Calculated properties

Task: estimate the r2SCAN+rVV10 result for (NH4)2TiF6 (space group P-3m1).
Answer: electron effective mass 34.00 m_e